Formula; Symmetry; Case; Method; Remark; Result; experiment
α-NbO5P; -; -; r2SCAN+rVV10 with independent particles and HSE06's gap, where absorption reaches 1 per μm; by direct transitions alone, 0.19 eV above the indirect gap; E(α = 1 μm⁻¹) 5.22 eV; -
AlSrSiH; P3m1; -; r2SCAN+rVV10 with independent particles and r2SCAN+rVV10's gap, where absorption reaches 1 per μm; by direct transitions alone, 0.63 eV above the indirect gap; E(α = 1 μm⁻¹) 1.49 eV; -
alpha-GeSe; -; -; an independent-particle absorption spectrum (r2SCAN+D4, shifted to HSE06's gap); -; "E(α = 1 μm⁻¹) 1.91 eV; IPA optical dielectric constant 11.86; static birefringence Δn (IPA) 0.088; static refractive index in the independent-particle approximation 3.44; computed offset of the absorption edge above Eg 0.53 eV"; refractive index 4.25 (at 589 nm)
I-Cu2MoS4; I-42m; -; r2SCAN+rVV10 with independent particles and HSE06's gap, where absorption reaches 1 per μm; by direct transitions alone, 0.38 eV above the indirect gap; E(α = 1 μm⁻¹) 2.28 eV; -
SbTeI; C2/m; -; r2SCAN+rVV10 with independent particles and G0W0's gap, where absorption reaches 1 per μm; by direct transitions alone, 0.45 eV above the indirect gap; E(α = 1 μm⁻¹) 1.84 eV; -
CuLiCO3; Cmcm; -; r2SCAN+rVV10 with independent particles and HSE06's gap, where absorption reaches 1 per μm; 1.02 eV above the gap; E(α = 1 μm⁻¹) 3.73 eV; -
SbTeCl9; P63; -; an independent-particle absorption spectrum (r2SCAN+D4, shifted to HSE06's gap); by direct transitions alone, 0.05 eV above the indirect gap; E(α = 1 μm⁻¹) 3.22 eV; -
scheelite-type ReKO4; -; gap: HSE06, wavelength: 589, thickness: 500; r2SCAN with independent particles and HSE06's gap, where absorption reaches 1 per μm; -; E(α = 1 μm⁻¹) 5.84 eV; -